DFT results

formula & space group & case & functional & mean atomic volume [Å³ per atom] \\
\hline
LiZrPdAl & P-43m & - & PBEsol & 15.9 \\
rhombohedral Hg2Se4TeZn3 & R3m, No. 160 & at 6 GPa & Stillinger-Weber (force field) & 24.0 \\